DFT results

crystal  symmetry  case  theory  result
Cs4AuCuAs2  C2/m, No. 12  under uniaxial strain of -1.5% in the [100] direction  r2SCAN  distance from As to its farthest first-shell neighbor 2.503 Å; mean strain normal to the load axis 0.676 %
B5N3PAs  Imm2  -  r2SCAN  distance from As to its farthest first-shell neighbor 1.957 Å
In2Ga2AsP2Sb  P2  at 1 GPa  r2SCAN  distance from As to its farthest first-shell neighbor 2.611 Å; change in cell volume -1.496 %
ordered In0.8Ga0.2As  Imm2, No. 44  under uniaxial strain of -1% in the [100] direction  r2SCAN  distance from As to its farthest first-shell neighbor 2.649 Å; mean strain normal to the load axis 0.260 %
ordered In0.25Al0.75P0.75As0.25  Amm2, No. 38  under an applied pressure of 0.5 GPa  r2SCAN  distance from As to its farthest first-shell neighbor 2.547 Å; change in cell volume -0.608 %
NbAs2  C2/m, No. 12  biaxially strained by +3% in the (100) plane  r2SCAN  distance from As to its farthest first-shell neighbor 3.038 Å; εzz (z normal to the (100) plane) -1.554 %
Ga3AlN3As  Pm  +1.2% biaxial strain in the (001) plane  r2SCAN  distance from As to its farthest first-shell neighbor 2.357 Å; εzz (z normal to the (001) plane) -0.826 %
As2OSeS  P1, No. 1  biaxially strained by -2.4% in the (010) plane  r²SCAN+D3(BJ)  distance from As to its farthest first-shell neighbor 2.516 Å; εzz (z normal to the (010) plane) 0.884 %
InGa3N3As  Cm, No. 8  biaxially strained by +1% in the (010) plane  r2SCAN  distance from As to its farthest first-shell neighbor 2.555 Å; εzz (z normal to the (010) plane) -0.632 %
Al4PAs3  Pmm2  -1.5% uniaxial strain along [001]  r2SCAN  distance from As to its farthest first-shell neighbor 2.459 Å; mean strain normal to the load axis 0.495 %
ordered CdGeAs0.5P1.5  C2, No. 5  under uniaxial strain of +1% in the [100] direction  HSE06  distance from As to its farthest first-shell neighbor 2.644 Å; mean strain normal to the load axis -0.291 %
InGa2N2As  Imm2, No. 44  biaxially strained by +0.75% in the (001) plane  r2SCAN  distance from As to its farthest first-shell neighbor 2.556 Å; εzz (z normal to the (001) plane) -0.969 %
ordered Ga0.75Al0.25P0.25As0.75  Pmm2, No. 25  under uniaxial strain of +1.5% in the [010] direction  r2SCAN  distance from As to its farthest first-shell neighbor 2.459 Å; mean strain normal to the load axis -0.340 %
ordered LaP0.25As0.25Sb0.5  P2/m, No. 10  under uniaxial strain of -1% in the [001] direction  r2SCAN  distance from As to its farthest first-shell neighbor 3.113 Å; mean strain normal to the load axis 0.294 %